Calculated properties

Compound	Space group	System	Functional	Remark	Result
ferroelectric NbLiO3	No. 161	substitutional Pt impurity at the Nb site (Pt_Nb)	DFT (r2SCAN)	-	Bader charge of the Pt atom in charge state -1 1.72 e; Bader charge of the Pt atom in charge state -2 1.47 e
α-As2Te3	C2/m	Pt on As's site, on the 4i site with 6 Te neighbours at a mean 2.87 Å	r2SCAN+rVV10	this charge state isn't settled	Bader charge of the Pt atom in charge state -1 -0.38 e
Si2CN4	Aea2	Pt on C's site	DFT (r2SCAN)	-	Bader charge of the Pt atom in charge state 0 0.86 e; Bader charge of the Pt atom in charge state -1 0.59 e; Bader charge of the Pt atom in charge state -2 0.39 e; Bader charge of the Pt atom in charge state -3 0.13 e; Bader charge of the Pt atom in charge state -4 0.21 e
CaF2	No. 225	interstitial Pt (Pt_i)	DFT (r2SCAN)	this charge state isn't settled	Bader charge of the Pt atom in charge state +2 1.14 e